First-principles data

* HgP₂ (P6₃/mmc, No. 194): HSE06 calculated Eg^dir 0.43 eV, bandgap calculated with spin–orbit coupling (SOC) 0.27 eV
* Zr₂₃O₄N₂₈ (C2/m, No. 12): r2SCAN calculated Eg^dir 1.16 eV
* AlIn₂RbCs₂Se₆ (I4/mcm, No. 140): r2SCAN+rVV10 calculated Eg^dir 2.42 eV
* Th₂N₂Po (I4/mmm, No. 139): HSEsol calculated Eg^dir 2.02 eV, bandgap calculated with spin–orbit coupling (SOC) 1.19 eV, crystallographic density Dx 10.57 g/cc, energy above the lowest-energy combination of other phases -372 meV per atom
* Y₂Ca₂As₂SeS (I4/mmm, No. 139): r2SCAN+rVV10 calculated Eg^dir 0.12 eV
* Nb6I13F (Cc): HSE06 calculated Eg^dir 0.99 eV, bandgap calculated with spin–orbit coupling (SOC) 0.91 eV
* CuAlSi2P4 (I-4): HSE06 calculated Eg^dir 1.63 eV
* Be2SnO4 (R-3): HSE06 calculated Eg^dir 4.33 eV, bandgap calculated with spin–orbit coupling (SOC) 4.33 eV
* Al₂AgAsS₂ (Cmc2₁, No. 36): HSE06 calculated Eg^dir 2.43 eV
* Ga₄Sb₃As (I4̄2m, No. 121): HSE06 calculated Eg^dir 0.86 eV, bandgap calculated with spin–orbit coupling (SOC) 0.65 eV [measured: GaAs0.25Sb0.75 (alloy, F-43m): band gap 0.68 eV (polycrystal, 300 K, optical)]
* InZn₃CuS₅ (P1, No. 1): HSE06 calculated Eg^dir 2.18 eV
* Mn₃PdO₈·4H₂O (P1̄, No. 2): HSE06 calculated Eg^dir 2.79 eV, bandgap calculated with spin–orbit coupling (SOC) 2.79 eV
* InAs₃O₉ (P1̄, No. 2): HSE06 calculated Eg^dir 4.91 eV, bandgap calculated with spin–orbit coupling (SOC) 4.89 eV
* ZrCeSr₂O₆ (R3, No. 146): HSE06 calculated Eg^dir 4.29 eV, bandgap calculated with spin–orbit coupling (SOC) 4.13 eV
* Mn₂Ge₃O₈ (P4₃32, No. 212): HSE06 calculated Eg^dir 3.78 eV, crystallographic density Dx 5.15 g/cc, energy above the lowest-energy combination of other phases 11 meV per atom
* NbBa₂TlO₆ (R3̄, No. 148): HSE06 calculated Eg^dir 3.97 eV, crystallographic density Dx 7.50 g/cc, energy above the lowest-energy combination of other phases -26 meV per atom
* Pr2O2Te (I4/mmm): HSE06 (remark: 4f levels left out) calculated Eg^dir 2.96 eV
* ZnHfO3 (R-3c): HSE06 calculated Eg^dir 5.24 eV, crystallographic density Dx 8.17 g/cc, energy above the lowest-energy combination of other phases 80 meV per atom
* Ti₄MnO₁₀ (I4₁/a, No. 88): HSE06 calculated Eg^dir 3.45 eV
* cadmium germanium nitride (CdGeN₂) (I4̄2d, No. 122): HSE06 calculated Eg^dir 2.03 eV, bandgap calculated with spin–orbit coupling (SOC) 2.03 eV
* InAuO₂ (C2/m, No. 12): HSE06 calculated Eg^dir 0.97 eV
* Mo₂PtO₈ (Pnnm, No. 58): HSEsol calculated Eg^dir 3.65 eV, crystallographic density Dx 4.88 g/cc, energy above the lowest-energy combination of other phases 67 meV per atom
* BeWH₄CO₄ (P6₃mc, No. 186): HSE06 calculated Eg^dir 6.35 eV, bandgap calculated with spin–orbit coupling (SOC) 6.27 eV
* In₄P₃N₉ (P2₁, No. 4): HSE06 calculated Eg^dir 2.99 eV, bandgap calculated with spin–orbit coupling (SOC) 2.59 eV, crystallographic density Dx 5.36 g/cc, energy above the lowest-energy combination of other phases 107 meV per atom
* GaAlN2 (I-42d): HSE06 calculated Eg^dir 4.23 eV
* Cu₂SrGeSe₄ (I4̄2m, No. 121): r2SCANh calculated Eg^dir 1.24 eV, bandgap calculated with spin–orbit coupling (SOC) 1.24 eV, crystallographic density Dx 5.31 g/cc, energy above the lowest-energy combination of other phases 47 meV per atom [measured: Cu2SrGeSe4 (orthorhombic, Ama2): density 5.279 g/cm³ (single crystal, from X-ray cell)]
* TiPtCa₂O₆ (P2₁/c, No. 14): HSE06 calculated Eg^dir 2.74 eV, bandgap calculated with spin–orbit coupling (SOC) 2.61 eV
* CuZn2GaTe4 (I-42m): HSE06 calculated Eg^dir 1.75 eV, bandgap calculated with spin–orbit coupling (SOC) 1.49 eV
* γ-calcium orthogermanate: HSE06 calculated Eg^dir 5.57 eV, bandgap calculated with spin–orbit coupling (SOC) 5.46 eV, crystallographic density Dx 3.54 g/cc, energy above the lowest-energy combination of other phases -44 meV per atom [measured: density 3.53 g/cm³ (γ, olivine type)]
* Ga5Al3GeO14 (P1): r2SCAN calculated Eg^dir 4.13 eV
* WBa₂O₂N₂ (P2₁/c, No. 14): HSE06 calculated Eg^dir 4.07 eV, bandgap calculated with spin–orbit coupling (SOC) 4.04 eV
* Cu₃BaKO₆ (Cmcm, No. 63): r2SCAN+U calculated Eg^dir 1.63 eV